Calculated properties

Compound, System, Functional, Remark, Thermochemical threshold energy at 0 K [eV]
gas-phase dissociative electron attachment e⁻ + GeH3(vinyl) → GeH2(vinyl) + H⁻, -, PBE0-D3(BJ)//ωB97X-D3(BJ), not checked against measurements, 2.78
gas-phase dissociative ionization e⁻ + RuCpH(CO)2 → RuCp(CO)2 + H⁺ + 2 e⁻, -, ωB97M-V//ωB97X-D3(BJ), not checked against measurements, 16.62
dissociation of an isolated POF3 molecule into PF3 and O⁻ upon capture of a free electron, -, B2GP-PLYP-D3(BJ)//ωB97X-D3(BJ), not checked against measurements, 4.13
the gas-phase dissociative ionization e⁻ + Cu(NEtMe) → Cu + NEtMe⁺ (rearranged) + 2 e⁻, -, B2GP-PLYP-D3(BJ)//ωB97X-D3(BJ), not checked against measurements, 7.13
gas-phase dissociative ionization e⁻ + InCl(OMe) → In(OMe)⁺ + Cl + 2 e⁻, -, r²SCAN-D4//ωB97X-D3(BJ), not checked against measurements, 10.47
the gas-phase dissociative ionization e⁻ + Zn(acac) → Zn + acac⁺ (rearranged) + 2 e⁻, acac: acetylacetonato, ωB97M-V//ωB97X-D3(BJ), not checked against measurements, 9.91
gas-phase DEA pathway of SnH2(C2H4) with SnH2⁻ as the ionic fragment and C2H4 as the neutral fragment, -, PBE0-D3(BJ)//ωB97X-D3(BJ), not checked against measurements, -0.60
dissociative electron attachment to gas-phase GeCl2(THF) yielding GeCl2⁻ and tetrahydrofuran, thf: tetrahydrofuran, PBE0-D3(BJ)//ωB97X-D3(BJ), not checked against measurements, -0.70
the gas-phase dissociative ionization e⁻ + OsOCl2 → OsCl2 + O⁺ + 2 e⁻, -, B2GP-PLYP-D3(BJ)//ωB97X-D3(BJ), not checked against measurements, 19.66
gas-phase dissociative ionization e⁻ + WEtCl5 → WEtCl4 + Cl⁺ + 2 e⁻, -, r²SCAN-D4//ωB97X-D3(BJ), not checked against measurements, 15.23
dissociative ionization of gaseous Si2H5 to SiH2⁺ + SiH3 + 2e⁻ by electron impact, -, r²SCAN-D4//ωB97X-D3(BJ), not checked against measurements, 11.52
gas-phase dissociative ionization e⁻ + Ni(EtCp)(OH) → Ni(EtCp)⁺ + OH + 2 e⁻, -, ωB97M-V//ωB97X-D3(BJ), not checked against measurements; a ground state's spin is unsure, 10.70
the gas-phase ion-pair formation e⁻ + SiCl2(py) → SiCl(py)⁺ + Cl⁻ + e⁻, py: pyridine, ωB97M-V//ωB97X-D3(BJ), not checked against measurements, 6.36
S-loss channel forming SnS⁻ in DEA to gaseous SnS2, -, r²SCAN-D4//ωB97X-D3(BJ), not checked against measurements, 1.46
gas-phase electron-impact dissociative ionization LuF2 + e⁻ → F⁺ + LuF + 2e⁻, -, B2GP-PLYP-D3(BJ)//ωB97X-D3(BJ), not checked against measurements, 23.13
dissociation of an isolated SiF2I molecule into SiF2 and I⁻ upon capture of a free electron, -, PBE0-D3(BJ)//ωB97X-D3(BJ), not checked against measurements, -1.58